{"compound": "MgAsSe3", "space_group": "R-3", "method": "r²SCAN+rVV10", "As 4s electron count per atom (filled states)": 1.5, "band center ε_4s − E_VBM of occupied As states [eV]": -12.08, "As 4p electron count per atom (filled states)": 2.9, "Se 4p electron count per atom (filled states)": 4.6, "band center ε_4p − E_VBM of occupied Se states [eV]": -1.93}
{"compound": "lutetium iron carbide (LuFeC2)", "space_group": "Amm2", "method": "r2SCAN meta-GGA", "C 2p electron count per atom (filled states)": 3.3, "band center ε_2p − E_F of occupied C states [eV]": -5.47}
{"compound": "potassium chromium vanadium telluride (K3Cr2VTe6)", "space_group": "C2/m", "method": "r²SCAN+rVV10", "K 3p electron count per atom (filled states)": 6.0, "band center ε_3p − E_F of occupied K states [eV]": -14.64, "Cr 3d electron count per atom (filled states)": 4.8, "band center ε_3d − E_F of occupied Cr states [eV]": -2.16, "V 3d electron count per atom (filled states)": 3.7, "band center ε_3d − E_F of occupied V states [eV]": -1.44}
{"compound": "scandium niobium germanide (ScNb2Ge2)", "space_group": "P4/mbm", "method": "r2SCAN meta-GGA", "Ge 4p electron count per atom (filled states)": 2.9, "band center ε_4p − E_F of occupied Ge states [eV]": -3.40}
{"compound": "UB12H12", "space_group": "P31c", "method": "r2SCAN meta-GGA", "H 1s electron count per atom (filled states)": 0.9, "band center ε_1s − E_VBM of occupied H states [eV]": -7.66}
{"compound": "C14H10FNO2", "space_group": "P-1", "method": "r²SCAN+rVV10", "C 2p electron count per atom (filled states)": 2.7, "band center ε_2p − E_VBM of occupied C states [eV]": -5.38, "H 1s electron count per atom (filled states)": 0.7, "band center ε_1s − E_VBM of occupied H states [eV]": -6.26, "O 2p electron count per atom (filled states)": 4.5, "band center ε_2p − E_VBM of occupied O states [eV]": -4.49}
{"compound": "cesium rubidium palladium sulfide (CsRbPdS2)", "space_group": "Imm2", "method": "r²SCAN+rVV10", "Cs 5p electron count per atom (filled states)": 5.9, "band center ε_5p − E_VBM of occupied Cs states [eV]": -8.66, "Rb 4p electron count per atom (filled states)": 6.0, "band center ε_4p − E_VBM of occupied Rb states [eV]": -11.49, "Pd 4d electron count per atom (filled states)": 9.0, "band center ε_4d − E_VBM of occupied Pd states [eV]": -2.49}
{"compound": "scandium rhodium phosphide (Sc4Rh12P)", "space_group": "Im-3m", "method": "r2SCAN meta-GGA", "Sc 3d electron count per atom (filled states)": 1.8, "band center ε_3d − E_F of occupied Sc states [eV]": -2.42, "Rh 4d electron count per atom (filled states)": 8.3, "band center ε_4d − E_F of occupied Rh states [eV]": -2.66, "P 3p electron count per atom (filled states)": 3.2, "band center ε_3p − E_F of occupied P states [eV]": -6.16}
{"compound": "lead yttrium aluminum sulfide (Pb2YAlS5)", "space_group": "Cmc2_1", "method": "r2SCAN meta-GGA", "Pb 6s electron count per atom (filled states)": 1.9, "band center ε_6s − E_VBM of occupied Pb states [eV]": -6.80, "Pb 6p electron count per atom (filled states)": 1.4, "Y 4d electron count per atom (filled states)": 1.7, "Al 3p electron count per atom (filled states)": 1.6, "S 3p electron count per atom (filled states)": 4.7}
{"compound": "LaIr2Si4", "space_group": "Pnma", "method": "r2SCAN meta-GGA", "Si 3p electron count per atom (filled states)": 2.6, "band center ε_3p − E_F of occupied Si states [eV]": -4.14}
{"compound": "hafnium zinc antimonide (Hf5ZnSb3)", "space_group": "P6_3/mcm", "method": "r2SCAN meta-GGA", "Sb 5p electron count per atom (filled states)": 3.5, "band center ε_5p − E_F of occupied Sb states [eV]": -4.18}
{"compound": "AgCuZnGeTe4", "space_group": "I-4", "method": "r²SCAN+rVV10", "Ag 4d electron count per atom (filled states)": 9.9, "band center ε_4d − E_F of occupied Ag states [eV]": -4.37, "Cu 3d electron count per atom (filled states)": 9.8, "band center ε_3d − E_F of occupied Cu states [eV]": -2.51, "Zn 3d electron count per atom (filled states)": 10, "band center ε_3d − E_F of occupied Zn states [eV]": -7.54}
{"compound": "CsLaIn2Br6", "space_group": "R3", "method": "r²SCAN+rVV10", "Cs 5p electron count per atom (filled states)": 6.0, "band center ε_5p − E_VBM of occupied Cs states [eV]": -7.66, "La 5d electron count per atom (filled states)": 1.6, "La 4f electron count per atom (filled states)": 0.2, "band center ε_4f − E_VBM of occupied La states [eV]": -1.78, "In 5s electron count per atom (filled states)": 1.9}
{"compound": "LaInGeSe4", "space_group": "P2_1", "method": "r²SCAN+rVV10", "La 5d electron count per atom (filled states)": 1.7, "La 4f electron count per atom (filled states)": 0.2, "band center ε_4f − E_VBM of occupied La states [eV]": -1.59, "In 5s electron count per atom (filled states)": 1.9, "band center ε_5s − E_VBM of occupied In states [eV]": -2.85, "In 5p electron count per atom (filled states)": 1.0}
{"compound": "Sc3RhPdGa3Ge", "space_group": "P-6", "method": "r2SCAN meta-GGA", "Ge 4p electron count per atom (filled states)": 3.2, "band center ε_4p − E_F of occupied Ge states [eV]": -2.92}
{"compound": "Cs3AsTe3", "space_group": "C2/m", "method": "r²SCAN+rVV10", "Te 5s electron count per atom (filled states)": 1.8, "band center ε_5s − E_VBM of occupied Te states [eV]": -9.91, "Te 5p electron count per atom (filled states)": 4.8, "band center ε_5p − E_VBM of occupied Te states [eV]": -1.30}